Computed values

CH3C(CH3)NCH(ads) on the mixed Ni–Si termination of NiSi(010) (unit cell edges b < a < c)
functional: rev-vdW-DF2
minimum adsorbate–surface C–Si distance: 1.89 Å
minimum adsorbate–surface C–Ni distance: 2.19 Å
minimum adsorbate–surface N–Si distance: 1.82 Å
largest C-N bond length inside the adsorbate: 1.48 Å
maximum C–C bond distance in the adsorbate: 1.53 Å